Calculated properties

At the r2SCAN+rVV10 level, substitutional Mg on the B site (Mg_B) in freestanding monolayer h-BN (remark: the conduction band edge is a weakly bound state; such values missed their lab check) shows a donor ionization energy (0/+1) of 5.50 eV and a charge-state transition level (-1/0) under the CBM of 3.60 eV. According to HSE06 (relaxed in HSE06), interstitial O in amorphous Ga-Zn oxide (Ga:Zn = 1:1) (at a site where it rests at charge 0 as a peroxide ion, with O bonded to Ga at 1.91 Å, Zn at 2.00 Å, and O bonded to Ga at 1.89 Å, Zn at 2.32 Å) (remark: a learned potential made the glass; not checked against measurements, and a related check on crystals missed; the RPA puts such levels lower in energy; one site in one model) has a charge-state transition level (-2/0) under the CBM of 1.49 eV. At the HSE06 level, interstitial H in loosely packed, low-density amorphous InGaZnO4 (5.24 g/cm³) (168-atom sample no. 6) (remark: a learned potential made the glass; not checked against measurements; the RPA puts such levels lower in energy; corrected for the glass's own relaxation) shows an Ec − E(+1/-1) between the ground-state sites of the two charge states (q = -1: hydride only) of -0.54 eV and a CTL (+1/-1) depth from the CBM, most stable site at each charge of -0.29 eV. At the HSE06 (relaxed in HSE06) level, O at an interstitial site in amorphous In-Ga-Zn oxide (In:Ga:Zn = 2:1:2 at. ratio) (at a site where it rests at charge 0 as a peroxide ion, with O bonded to Ga at 2.12 Å, In at 2.23 Å, and O bonded to Ga at 1.94 Å, Zn at 1.97 Å) (remark: a learned potential made the glass; not checked against measurements, and a related check on crystals missed; one site in one model; the glass itself moved as HSE06 relaxed it) shows a charge-state transition level (-1/0) under the CBM of 0.29 eV, a charge-state transition level (-2/-1) under the CBM of 1.12 eV, a charge-state transition level (-2/0) referenced to the VBM of 1.72 eV, an acceptor ionization energy (-1/0) of 2.14 eV and a charge-state transition level (-2/-1) referenced to the VBM of 1.31 eV. At the HISS level, interstitial O in amorphous In-Ga-Zn oxide (In:Ga:Zn = 1:1:4) (at a site where it rests at charge 0 as a peroxide ion, with O bonded to Zn at 1.94 Å, Zn at 1.94 Å, In at 2.54 Å, and O bonded to In at 2.12 Å, Zn at 2.21 Å) (remark: a learned potential made the glass; not checked against measurements, and a related check on crystals missed; one site in one model) shows a charge-state transition level (-2/0) under the CBM of 1.38 eV and a charge-state transition level (-2/0) referenced to the VBM of 1.83 eV. According to HSE06 (relaxed in HSE06), a substitutional fluorine impurity (F_O) in an amorphous oxide of Ga and Zn in the atomic ratio 5:1 (at an O site originally bonded to Ga at 1.83 Å, Ga at 1.86 Å, Ga at 1.93 Å) (remark: a learned potential made the glass; not checked against measurements; one site in one model; the ion has left its site, so it's more like an interstitial near a neutral vacancy) has a charge-state transition level (-1/+1) under the CBM of -0.14 eV. According to HSE06 (relaxed in HSE06), oxygen vacancy in amorphous mixed In–Ga oxide, metal ratio In:Ga = 2:1 (180-atom sample no. 1) (remark: a learned potential made the glass; not checked against measurements; the RPA puts such levels lower in energy) has a CTL (+2/0) depth from the CBM, most stable site at each charge of -0.47 eV. According to HSE06, O at an interstitial site in amorphous In-Ga-Zn oxide (In:Ga:Zn = 4:2:3 at. ratio) (mean over sites) (remark: a learned potential made the glass; not checked against measurements, and a related check on crystals missed; the RPA puts such levels lower in energy) has a charge-state transition level (-2/0) under the CBM of 0.75 eV. According to DD-PBE0, an intact O2 molecule in the interstitial space of amorphous In–Ga–Zn oxide (In/Ga/Zn = 3/2/1) (at a site beside a void where it rests at charge 0 as a triplet O2 molecule, with O bonded to no metal, and O bonded to no metal) (remark: a learned potential made the glass; not checked against measurements, and a related check on crystals missed; one site in one model) has a charge-state transition level (-1/0) under the CBM of 0.15 eV. According to DD-PBE0, a single N-for-O substitution in an amorphous oxide with cation composition In:Ga:Zn = 1:1:2 (at an O site originally bonded to Zn at 1.98 Å, In at 2.11 Å, Zn at 2.13 Å, In at 2.21 Å) (remark: a learned potential made the glass; not checked against measurements, and a related check on crystals missed; a single hole may be bound too weakly; one site in one model) has a donor ionization energy (0/+1) of 1.14 eV, a charge-state transition level (-1/0) under the CBM of 1.44 eV, a charge-state transition level (0/+1) referenced to the VBM of 2.24 eV and an acceptor ionization energy (-1/0) of 1.95 eV. According to DD-PBE0, N on O's site in amorphous In-Ga-Zn oxide (In:Ga:Zn = 10:1:1) (at an O site originally bonded to Ga at 1.84 Å, In at 2.04 Å, In at 2.14 Å) (remark: a learned potential made the glass; not checked against measurements, and a related check on crystals missed; one site in one model) has a charge-state transition level (-1/+1) under the CBM of 0.91 eV and a charge-state transition level (-1/+1) referenced to the VBM of 1.79 eV. At the r2SCAN level, two H at a single O vacancy site in amorphous In Zn oxide with In and Zn in the atomic ratio 1:2 (mean over sites) (remark: a learned potential made the glass; not checked against measurements; the RPA puts such levels lower in energy) shows a charge-state transition level (0/+2) under the CBM of -0.92 eV and a position of the +2/0 charge-state transition below the conduction band bottom, once each charge state has taken any downhill hop of -0.90 eV. At the HSE06 level, H at an interstitial site in amorphous In-Ga-Zn oxide (In:Ga:Zn = 1:3:2 at. ratio) (168-atom sample no. 8) (remark: a learned potential made the glass; not checked against measurements; the RPA puts such levels lower in energy) shows an Ec − E(+1/-1) between the ground-state sites of the two charge states (q = -1: hydride only) of -0.55 eV and a CTL (+1/-1) depth from the CBM, most stable site at each charge of -0.02 eV. At the HSE06 level, an O vacancy holding one H in amorphous In-Ga-Zn oxide (In:Ga:Zn = 4:1:1) (mean over 3 sites with 2 In + 1 Ga + 1 Zn around the site) (remark: a learned potential made the glass; not checked against measurements; the RPA puts such levels lower in energy; leaves out sites that trap nothing; some of its traps are shallow in r2SCAN, and may ionise in a larger cell) shows a charge-state transition level (-1/+1) under the CBM of -0.80 eV and a position of the +1/-1 charge-state transition below the conduction band bottom, once each charge state has taken any downhill hop of -0.85 eV. At the HSE06 (relaxed in HSE06) level, interstitial O in amorphous Ga-Zn oxide (Ga:Zn = 2:1) (at a site where it rests at charge 0 as a peroxide ion, with O bonded to Ga at 1.85 Å, Ga at 1.97 Å, and O bonded to Zn at 2.03 Å, Ga at 2.13 Å) (remark: a learned potential made the glass; not checked against measurements, and a related check on crystals missed; one site in one model) shows a charge-state transition level (-1/0) under the CBM of 0.80 eV, a charge-state transition level (-2/-1) under the CBM of 2.18 eV, a charge-state transition level (-2/0) referenced to the VBM of 1.41 eV, an acceptor ionization energy (-1/0) of 2.10 eV and a charge-state transition level (-2/-1) referenced to the VBM of 0.71 eV. At the HSE06 (relaxed in HSE06) level, a substitutional nitrogen impurity (N_O) in an amorphous oxide of In and Zn in the atomic ratio 1:3 (at an O site originally bonded to Zn at 1.98 Å, Zn at 2.03 Å, Zn at 2.04 Å, In at 2.06 Å) (remark: a learned potential made the glass; not checked against measurements, and a related check on crystals missed; the RPA puts such levels lower in energy; one site in one model) shows a charge-state transition level (-1/+1) under the CBM of 0.55 eV.